DFT results

PBE gives ordered Mg0.6Zn0.2Cd0.2O [P2/m] an energy relative to the composition-weighted average of Mg3Zn2O5 and Mg3Cd2O5 in their R-3m forms of 22.99 meV per atom.